Calculated properties

When Sn4Se3S (Pm-3m, No. 221) is calculated with PBEsol, the V/N is 25.6 Å3/atom. We ran LDA on a F-for-O substitution (F_O) (site 2 of 3) in magnesium metasilicate (C2/m, No. 12) (1 of 18 replaced) and found that its unit cell dimension a is 12.36 Å, its lattice parameter b is 2.949 Å, its cell parameter along the c axis is 5.524 Å, its average distance from the dopant site to its nearest neighbor is 1.877 Å and its relative variation of the volume per atom is 1.798 %. We ran PBE on a (010)-oriented surface of sodium cuprate(III) (C2/m, No. 12) (film 4.2 angstroms in thickness) and found that its E_surf is 1.97 J/m2. We ran PBE on AlB2P3(11-20) surface (P3m1, No. 156) (film 8.5 angstroms in thickness) and found that its average nearest-neighbor distance is 2.014 Å, its film thickness measured between the outermost atomic centers is 8.006 Å and its shortest interatomic distance d_min is 1.917 Å. We ran PBEsol on Cu substituting for Pd in delafossite PdCoO2 (R-3m) (25% Cu) and found that its unit cell dimension a is 2.808 Å, its cell parameter along the c axis is 17.52 Å, its average distance from the impurity site to the 2 nearest atoms is 1.918 Å and its relative variation of the volume per atom is -1.025 %. We ran PBE on Si substituting for Ge in MgGeN2 (P3m1) (1 in 9) and found that its energy of substitution is -1.75 eV. When the (10-10) surface of beta-Sn3N4 (P63/m) (7.6 Å film) is calculated with HSEsol, the electron affinity χ is 6.09 eV. We ran PBEsol on IrTiO4(010) surface (Cmmm, No. 65) (film 12.9 angstroms in thickness) and found that its E_surf is 0.96 J/m2.